{"compound": "Cs2VS3", "space_group": "Cmcm, orthorhombic", "method": "r²SCAN+rVV10", "theoretical density [g/cm3]": 3.83, "formation energy ΔEcp relative to the most competing phases [meV per atom]": 27, "cohesive energy [eV/atom]": 4.03}
{"compound": "CsMnHfF7", "space_group": "Amm2", "method": "r²SCAN+U", "theoretical density [g/cm3]": 5.24, "formation energy ΔEcp relative to the most competing phases [meV per atom]": 39}
{"compound": "half-Heusler YPdSb", "method": "r²SCAN+rVV10", "theoretical density [g/cm3]": 7.50, "formation energy ΔEcp relative to the most competing phases [meV per atom]": -130, "cohesive energy [eV/atom]": 5.10}
{"compound": "Ca2CoFeO6", "space_group": "P-1, triclinic", "method": "r²SCAN+U", "theoretical density [g/cm3]": 4.54, "formation energy ΔEcp relative to the most competing phases [meV per atom]": 54, "DOS at EF [per eV per atom]": 0.04}
{"compound": "RbKMnAl4O9", "space_group": "Cmcm", "method": "r²SCAN+U", "theoretical density [g/cm3]": 3.80, "formation energy ΔEcp relative to the most competing phases [meV per atom]": 11}
{"compound": "SrNb3O6", "space_group": "P-62m", "method": "DFT-r2SCAN", "theoretical density [g/cm3]": 5.43, "formation energy ΔEcp relative to the most competing phases [meV per atom]": 11, "cohesive energy [eV/atom]": 6.68, "DOS at EF [per eV per atom]": 0.17}
{"compound": "Fe3Ni20B6", "space_group": "Fm-3m, cubic", "method": "DFT-r2SCAN", "theoretical density [g/cm3]": 8.37, "formation energy ΔEcp relative to the most competing phases [meV per atom]": -8, "cohesive energy [eV/atom]": 5.21, "DOS at EF [per eV per atom]": 0.53}
{"compound": "CuMnCl4", "space_group": "C2/c, monoclinic", "method": "DFT-r2SCAN", "theoretical density [g/cm3]": 3.16, "formation energy ΔEcp relative to the most competing phases [meV per atom]": 17, "cohesive energy [eV/atom]": 3.22}
{"compound": "VS", "space_group": "P6_3/mmc, hexagonal", "method": "r²SCAN+rVV10", "theoretical density [g/cm3]": 4.46, "formation energy ΔEcp relative to the most competing phases [meV per atom]": -100, "cohesive energy [eV/atom]": 5.34, "measured": "density = 4.89 g/cm³ (hexagonal, theoretical density)"}
{"compound": "CoAu2CrO4", "space_group": "P-3m1, trigonal", "method": "r²SCAN+U", "theoretical density [g/cm3]": 10.29, "formation energy ΔEcp relative to the most competing phases [meV per atom]": 10}
{"compound": "CsV2HS2", "space_group": "P-3m1, trigonal", "method": "r²SCAN+rVV10", "theoretical density [g/cm3]": 4.49, "formation energy ΔEcp relative to the most competing phases [meV per atom]": 331, "cohesive energy [eV/atom]": 3.99}
{"compound": "Rb2MnCl5", "space_group": "P4/mmm, tetragonal", "method": "r²SCAN+U+rVV10", "theoretical density [g/cm3]": 2.84, "formation energy ΔEcp relative to the most competing phases [meV per atom]": 14}